DFT results

Q: What does r2SCAN meta-GGA give for O vacancy with added F near the amorphous HfO<sub>2</sub>/amorphous In<sub>3</sub>GaZn<sub>2</sub>O<sub>8</sub> interface (1.2 Å into the a-In<sub>3</sub>GaZn<sub>2</sub>O<sub>8</sub> from interface 1) (remark: one site in one model; the defect moves or rebonds away from this site; a lower structure may be missing; not checked against measurements)?
A: The binding energy (positive if bound) relative to interstitial F 5.4 Å into the amorphous In<sub>3</sub>GaZn<sub>2</sub>O<sub>8</sub>, Fermi level at the VBM of amorphous In<sub>3</sub>GaZn<sub>2</sub>O<sub>8</sub> is 1.00 eV, the fluorine binding energy with respect to interstitial F 5.4 Å into amorphous In<sub>3</sub>GaZn<sub>2</sub>O<sub>8</sub> (positive = bound), Fermi level in the middle of the amorphous In<sub>3</sub>GaZn<sub>2</sub>O<sub>8</sub> band gap is 1.81 eV and the E<sub>bind</sub> (> 0 if bound) relative to interstitial F 5.4 Å into amorphous In<sub>3</sub>GaZn<sub>2</sub>O<sub>8</sub>, E<sub>F</sub> at CBM (a-In<sub>3</sub>GaZn<sub>2</sub>O<sub>8</sub>) is 1.81 eV.